Computed values

Crystal  Symmetry  System  Theory  Remark  ¹¹⁵In hyperfine A-tensor eigenvalue with the smallest absolute value [MHz]  Intermediate-magnitude principal value of the ¹¹⁵In hyperfine tensor [MHz]  Largest-magnitude principal value of the ¹¹⁵In hyperfine tensor [MHz]
bixbyite In2O3  Ia-3  Cr on In's site, charge +2, spin 1/2, on the In site with 6 O at a mean 2.19 Å, about C2 symmetry, nucleus: In with 6 O at 2.10 to 2.47 Å, 3.46 Å from the atom with the most spin, mean of 2 alike  DFT-HSE06  the isotropic part lacks core polarization  36.8  37.6  40.5